Simulation summary

Pt<sub>2</sub>Si<sub>3</sub> (0001) surface [No. 194], 12.0 Å thin film
functional: DFT (PBEsol)
mean distance to the nearest neighbour: 2.428 Å
distance between the film's outermost nuclei: 10.01 Å
shortest distance between two atoms: 2.346 Å

CoB (cobalt monoboride) [No. 62], (001)-oriented surface, 7.8 Å thin film
functional: DFT (PBEsol)
mean distance to the nearest neighbour: 1.905 Å
distance between the film's outermost nuclei: 6.559 Å
shortest distance between two atoms: 1.736 Å

LaCu2InO4 [C2/m], (010) surface, 5.5 Å film
functional: DFT (PBE)
mean distance to the nearest neighbour: 1.918 Å
distance between the film's outermost nuclei: 3.610 Å
shortest distance between two atoms: 1.801 Å

NbZrN2 [P-6m2], (11-20) surface, 6.1 Å film
functional: DFT (PBEsol)
mean distance to the nearest neighbour: 2.090 Å
distance between the film's outermost nuclei: 4.556 Å
shortest distance between two atoms: 2.002 Å

ScNbS4 [P2/m], sheet, 2 layers
functional: PBE+D3(BJ)
mean distance to the nearest neighbour: 2.460 Å
height between the outermost atoms: 8.534 Å
mean spacing of the layers: 5.610 Å

orthorhombic nickel germanide (010) surface [No. 62], 3.5 Å thin film
functional: r2SCAN meta-GGA
mean distance to the nearest neighbour: 2.348 Å
distance between the film's outermost nuclei: 2.572 Å
shortest distance between two atoms: 2.348 Å

WMoN<sub>2</sub> (11-20) surface [No. 156], 7.3 Å thin film
functional: DFT (PBEsol)
mean distance to the nearest neighbour: 1.975 Å
distance between the film's outermost nuclei: 6.163 Å
shortest distance between two atoms: 1.921 Å

LiI (lithium iodide) [No. 186], (10-10)-oriented surface, 15.8 Å thin film
functional: DFT (PBE)
mean distance to the nearest neighbour: 2.738 Å
distance between the film's outermost nuclei: 13.45 Å
shortest distance between two atoms: 2.642 Å

Cd<sub>2</sub>HgS<sub>2</sub>Se (11-20) surface [No. 156], 6.4 Å thin film
functional: DFT (PBE)
mean distance to the nearest neighbour: 2.534 Å
distance between the film's outermost nuclei: 4.735 Å
shortest distance between two atoms: 2.489 Å

ThSbTe (100) surface [No. 129], 6.6 Å thin film
functional: r2SCAN meta-GGA
mean distance to the nearest neighbour: 3.143 Å
distance between the film's outermost nuclei: 4.509 Å
shortest distance between two atoms: 3.075 Å

Pt<sub>2</sub>SSe<sub>3</sub> [No. 10], 2D sheet, 2 layers thick
functional: PBE+D3(BJ)
mean distance to the nearest neighbour: 2.462 Å
height between the outermost atoms: 17.22 Å
mean spacing of the layers: 9.729 Å

D011 nickel trialuminide (010) surface, 3.7 Å thin film
functional: DFT (PBEsol)
mean distance to the nearest neighbour: 2.408 Å
distance between the film's outermost nuclei: 2.777 Å
shortest distance between two atoms: 2.388 Å

Sb<sub>4</sub>Se<sub>3</sub>Te<sub>3</sub> [No. 8], 2D sheet, 1-layer
functional: r2SCAN+D3(BJ)
mean distance to the nearest neighbour: 2.909 Å
height between the outermost atoms: 7.144 Å
lattice constant a: 4.141 Å
lattice constant b: 7.168 Å

PtNiSi<sub>2</sub> (100) surface [No. 31], 5.3 Å thin film
functional: DFT (PBE)
mean distance to the nearest neighbour: 2.306 Å
distance between the film's outermost nuclei: 3.362 Å
shortest distance between two atoms: 2.248 Å

Sb<sub>4</sub>Se<sub>3</sub>S<sub>3</sub> [No. 10], 2D sheet, 2 layers thick
functional: PBE+D3(BJ)
mean distance to the nearest neighbour: 2.740 Å
height between the outermost atoms: 16.06 Å
mean spacing of the layers: 9.268 Å

Ni<sub>2</sub>In<sub>3</sub> (0001) surface [No. 164], 10.5 Å thin film
functional: DFT (PBEsol)
mean distance to the nearest neighbour: 2.617 Å
distance between the film's outermost nuclei: 8.946 Å
shortest distance between two atoms: 2.594 Å

cubic YSn<sub>3</sub> (111) surface, 10.7 Å thin film
functional: DFT (PBEsol)
mean distance to the nearest neighbour: 3.143 Å
distance between the film's outermost nuclei: 8.144 Å
shortest distance between two atoms: 3.082 Å

SnSiC<sub>2</sub> (11-20) surface [No. 156], 8.4 Å thin film
functional: DFT (PBE)
mean distance to the nearest neighbour: 1.956 Å
distance between the film's outermost nuclei: 7.379 Å
shortest distance between two atoms: 1.753 Å

Sb₂SSeTe [R3m], 2D form, 2 layers
functional: PBE+D3(BJ)
mean distance to the nearest neighbour: 2.856 Å
height between the outermost atoms: 16.39 Å
mean spacing of the layers: 9.525 Å

HfC (hafnium carbide), (110)-oriented slab, ≈14 Å thick, Hf → Zr substitution at the outermost Hf sites
functional: DFT-LDA
mean distance to the nearest neighbour: 2.245 Å
height between the outermost atoms: 12.81 Å
distance from a replaced site to the nearest atom of the rest of the film: 2.184 Å

In2GaAl2As5 [R3m], (11-20) surface, 6.2 Å film
functional: DFT (PBEsol)
mean distance to the nearest neighbour: 2.500 Å
distance between the film's outermost nuclei: 4.897 Å
shortest distance between two atoms: 2.428 Å

KAlMo<sub>2</sub>O<sub>8</sub> (potassium aluminum molybdate) [No. 164], (10-10)-oriented surface, 9.7 Å thin film
functional: r2SCAN meta-GGA
mean distance to the nearest neighbour: 1.809 Å
distance between the film's outermost nuclei: 11.19 Å
shortest distance between two atoms: 1.673 Å

β-copper pyrophosphate (110) surface, 15.6 Å thin film
functional: DFT (PBE)
mean distance to the nearest neighbour: 1.613 Å
distance between the film's outermost nuclei: 14.20 Å
shortest distance between two atoms: 1.524 Å

Si, sheet
functional: DFT (PBEsol)
mean distance to the nearest neighbour: 2.243 Å
height between the outermost atoms: 0.000 Å
mean distance from Si to its 3 nearest neighbours: 2.243 Å

Ir<sub>4</sub>Cd (10-11) surface [No. 166], 4.7 Å thin film
functional: r2SCAN meta-GGA
mean distance to the nearest neighbour: 2.577 Å
distance between the film's outermost nuclei: 3.504 Å
shortest distance between two atoms: 2.523 Å

HfZr2Se6 [R-3], sheet, 3 layers
functional: r2SCAN+D3(BJ)
mean distance to the nearest neighbour: 2.673 Å
height between the outermost atoms: 15.47 Å
mean spacing of the layers: 6.173 Å

NbO (niobium monoxide), (110)-oriented slab, ≈8 Å thick, Nb → W substitution at the outermost Nb sites
functional: DFT (PBEsol)
mean distance to the nearest neighbour: 2.070 Å
height between the outermost atoms: 5.959 Å

PdNiGe<sub>2</sub> (100) surface [No. 31], 5.2 Å thin film
functional: DFT (PBEsol)
mean distance to the nearest neighbour: 2.353 Å
distance between the film's outermost nuclei: 3.533 Å
shortest distance between two atoms: 2.299 Å

HfTiO<sub>4</sub> (hafnium titanate) [No. 26], (110)-oriented surface, 7.1 Å thin film
functional: DFT (PBEsol)
mean distance to the nearest neighbour: 1.864 Å
distance between the film's outermost nuclei: 5.834 Å
shortest distance between two atoms: 1.777 Å

C (carbon) [No. 166], 2D sheet, 3 layers thick
functional: rev-vdW-DF2
mean distance to the nearest neighbour: 1.423 Å
height between the outermost atoms: 6.902 Å
mean spacing of the layers: 3.451 Å

YGa<sub>2</sub>, (11-20)-oriented slab, ≈8 Å thick, Ga → Li substitution at the outermost Ga sites
functional: DFT (PBE)
mean distance to the nearest neighbour: 2.727 Å
height between the outermost atoms: 7.365 Å
distance from a replaced site to the nearest atom of the rest of the film: 2.703 Å

Co<sub>2</sub>C (dicobalt carbide) [No. 58], (001)-oriented surface, 4.2 Å thin film
functional: DFT-LDA
mean distance to the nearest neighbour: 1.813 Å
distance between the film's outermost nuclei: 2.846 Å
shortest distance between two atoms: 1.784 Å